O* on the Ru monolayer of Ru/Cu/Ag(111) with -3.5% applied strain | the mean of r²SCAN and BEEF-vdW | adsorption energy E_ads of O at 1/4 monolayer: -3.52 eV | differential adsorption energy of oxygen on going from 1/4 to 1/2 monolayer: -3.23 eV | O adsorption energy (θ = 1/2 → 1 ML): -2.31 eV | work function shift at 1/4 ML coverage: 0.034 eV | wavenumber of the perpendicular mode of adsorbed O at 1/4 ML: 461 1/cm | energy to exchange the top two layers with adsorbed oxygen: 0.65 eV/atom